Simulation summary

Pt3Ru4 (space group I4/mmm, #139), (110) facet, 9.5 Å film / BEEF-vdW / calculated band gap 0.0 eV